{"formula": "MoAg", "sg": "Cmmm", "case": "-0.8% biaxial strain in the (001) plane", "xc": "GGA-PBEsol", "longest distance from Mo to its first shell of neighbours [Å]": 3.375, "strain normal to the (001) plane [%]": 0.720}
{"formula": "MoW3S8", "sg": "Imm2", "case": "-3% biaxial strain in the (010) plane", "xc": "PBE+D3(BJ)", "longest distance from Mo to its first shell of neighbours [Å]": 2.386, "strain normal to the (010) plane [%]": 1.017}
{"formula": "WMoN2", "sg": "Imm2, orthorhombic", "case": "-1.6% biaxial strain in the (010) plane", "xc": "r²SCAN", "longest distance from Mo to its first shell of neighbours [Å]": 2.186, "strain normal to the (010) plane [%]": 1.073}
{"formula": "MoAsI", "sg": "Pnma, orthorhombic", "xc": "PBE+D3(BJ)", "longest distance from Mo to its first shell of neighbours [Å]": 2.951}
{"formula": "W2Mo2S5Te3", "sg": "Cm", "case": "-0.75% biaxial strain in the (010) plane", "xc": "PBE+D3(BJ)", "longest distance from Mo to its first shell of neighbours [Å]": 2.732, "strain normal to the (010) plane [%]": 0.190}
{"formula": "V2WMoS8", "sg": "Pmm2, orthorhombic", "case": "+1.5% biaxial strain in the (010) plane", "xc": "PBE+D3(BJ)", "longest distance from Mo to its first shell of neighbours [Å]": 2.397, "strain normal to the (010) plane [%]": -0.754}
{"formula": "W3MoO12", "sg": "Pmm2", "case": "-4.5% biaxial strain in the (001) plane", "xc": "GGA-PBEsol", "longest distance from Mo to its first shell of neighbours [Å]": 1.844, "strain normal to the (001) plane [%]": 7.338}
{"formula": "HfMo2N3", "sg": "C2/m, monoclinic", "case": "+2.4% biaxial strain in the (010) plane", "xc": "GGA-PBEsol", "longest distance from Mo to its first shell of neighbours [Å]": 2.268, "strain normal to the (010) plane [%]": -1.728}
{"formula": "NbWMo3", "sg": "Fmm2", "xc": "GGA-PBEsol", "longest distance from Mo to its first shell of neighbours [Å]": 3.200}
{"formula": "TiMoS3", "sg": "P2_1/m, monoclinic", "case": "-1.5% biaxial strain in the (001) plane", "xc": "r²SCAN", "longest distance from Mo to its first shell of neighbours [Å]": 2.783, "strain normal to the (001) plane [%]": 0.907}
{"formula": "WMo2Si6", "sg": "C222, orthorhombic", "xc": "GGA-PBEsol", "longest distance from Mo to its first shell of neighbours [Å]": 2.669}
{"formula": "Mo3ReS8", "sg": "Pm, monoclinic", "case": "+1.6% biaxial strain in the (001) plane", "xc": "PBE+D3(BJ)", "longest distance from Mo to its first shell of neighbours [Å]": 2.448, "strain normal to the (001) plane [%]": -1.108}